Calculated properties

MgZrAuAg (F-43m) was studied in r2SCAN, where its density of states within about 0.4 eV of the Fermi energy equals 0.454 states/eV per atom.

The neutral Cu_Al defect (next to 7 Al, 3 Cu and 2 Mo) in TaMoCuAl8 (Cm) (33-atom supercell) was studied in SG4 (remark: doubtful: the average over energy may be far from the value at the Fermi level itself, and can even change the other way), where its density of states within about 0.4 eV of the Fermi energy equals 0.277 states/eV per atom.

Zn2Pt16Si9 (P1) (dopants close together) was studied in r2SCAN, where its density of states within about 0.4 eV of the Fermi energy equals 0.211 states/eV per atom.

The C_Ge defect (next to 4 Si) in Sn3Ge2Si7 (Cm) (sublattice concentration 1/6) was studied in HISS (remark: doubtful: the average over energy may be far from the value at the Fermi level itself, and can even change the other way), where its density of states within about 0.4 eV of the Fermi energy equals 0.042 states/eV per atom.